Calculated properties

compound & space group & functional & result \\
\hline
S4SrY2 & Pnma & r2SCAN meta-GGA & mean atoms-in-molecules (AIM) basin volume for Sr 18.9 Å³; mean atoms-in-molecules (AIM) basin volume for Y 14.5 Å³; mean atoms-in-molecules (AIM) basin volume for S 31.1 Å³ \\
Al4AuBa2Pd & Amm2 & r2SCAN meta-GGA & mean atoms-in-molecules (AIM) basin volume for Ba 29.5 Å³; mean atoms-in-molecules (AIM) basin volume for Pd 34.0 Å³; mean atoms-in-molecules (AIM) basin volume for Au 37.1 Å³; mean atoms-in-molecules (AIM) basin volume for Al 17.6 Å³ \\
P3PaRa2 & C2/m & r2SCAN+rVV10 & mean atoms-in-molecules (AIM) basin volume for Ra 32.3 Å³; mean atoms-in-molecules (AIM) basin volume for Pa 21.6 Å³; mean atoms-in-molecules (AIM) basin volume for P 34.0 Å³ \\
MgY3 & P4/mmm & r2SCAN meta-GGA & mean atoms-in-molecules (AIM) basin volume for Y 30.3 Å³; mean atoms-in-molecules (AIM) basin volume for Mg 31.6 Å³ \\
CKN5O3 & P2/c & r2SCAN meta-GGA & mean atoms-in-molecules (AIM) basin volume for K 20.7 Å³; mean atoms-in-molecules (AIM) basin volume for C 5.3 Å³; mean atoms-in-molecules (AIM) basin volume for N 11.4 Å³; mean atoms-in-molecules (AIM) basin volume for O 16.0 Å³ \\
Cl8CsPaRb2 & P2/m & r2SCAN+rVV10 & mean atoms-in-molecules (AIM) basin volume for Cs 39.9 Å³; mean atoms-in-molecules (AIM) basin volume for Rb 29.2 Å³; mean atoms-in-molecules (AIM) basin volume for Pa 17.6 Å³; mean atoms-in-molecules (AIM) basin volume for Cl 34.9 Å³ \\
La2MnSi2 & C2/m & r2SCAN meta-GGA & mean atoms-in-molecules (AIM) basin volume for La 24.7 Å³; mean atoms-in-molecules (AIM) basin volume for Mn 16.5 Å³; mean atoms-in-molecules (AIM) basin volume for Si 26.7 Å³ \\
CuFeNi6 & P4/mmm & r2SCAN meta-GGA & mean atoms-in-molecules (AIM) basin volume for Fe 9.9 Å³; mean atoms-in-molecules (AIM) basin volume for Ni 10.9 Å³; mean atoms-in-molecules (AIM) basin volume for Cu 10.6 Å³ \\
Ge3La2Rh & P6/mmm & r2SCAN meta-GGA & mean atoms-in-molecules (AIM) basin volume for La 22.5 Å³; mean atoms-in-molecules (AIM) basin volume for Rh 24.0 Å³; mean atoms-in-molecules (AIM) basin volume for Ge 22.8 Å³ \\
SrCa3Pd2 & C2/m & r2SCAN+rVV10 & mean atoms-in-molecules (AIM) basin volume for Sr 25.1 Å³; mean atoms-in-molecules (AIM) basin volume for Ca 28.6 Å³; mean atoms-in-molecules (AIM) basin volume for Pd 39.5 Å³ \\
C14H14O7Zn & P21 & r2SCAN+rVV10 & mean atoms-in-molecules (AIM) basin volume for Zn 9.9 Å³; mean atoms-in-molecules (AIM) basin volume for H 5.0 Å³; mean atoms-in-molecules (AIM) basin volume for C 9.3 Å³; mean atoms-in-molecules (AIM) basin volume for O 16.2 Å³ \\
FeGaRh4Zn2 & P4/mmm & r2SCAN meta-GGA & mean atoms-in-molecules (AIM) basin volume for Fe 10.1 Å³; mean atoms-in-molecules (AIM) basin volume for Rh 16.2 Å³; mean atoms-in-molecules (AIM) basin volume for Zn 10.3 Å³; mean atoms-in-molecules (AIM) basin volume for Ga 10.9 Å³ \\
Br8CdFe2 & C2/m & r2SCAN+U+rVV10 & mean atoms-in-molecules (AIM) basin volume for Cd 17.0 Å³; mean atoms-in-molecules (AIM) basin volume for Fe 12.3 Å³; mean atoms-in-molecules (AIM) basin volume for Br 37.2 Å³ \\
Ba5Ga4Sr & C2/m & r2SCAN meta-GGA & mean atoms-in-molecules (AIM) basin volume for Ba 46.7 Å³; mean atoms-in-molecules (AIM) basin volume for Sr 25.8 Å³; mean atoms-in-molecules (AIM) basin volume for Ga 41.0 Å³ \\
RbSCN (rubidium thiocyanate) & Pnma & r2SCAN+rVV10 & mean atoms-in-molecules (AIM) basin volume for Rb 28.4 Å³; mean atoms-in-molecules (AIM) basin volume for C 12.7 Å³; mean atoms-in-molecules (AIM) basin volume for N 23.1 Å³; mean atoms-in-molecules (AIM) basin volume for S 36.0 Å³ \\
La6PtZn5 & Cmmm & r2SCAN meta-GGA & mean atoms-in-molecules (AIM) basin volume for La 24.7 Å³; mean atoms-in-molecules (AIM) basin volume for Pt 32.2 Å³; mean atoms-in-molecules (AIM) basin volume for Zn 26.6 Å³ \\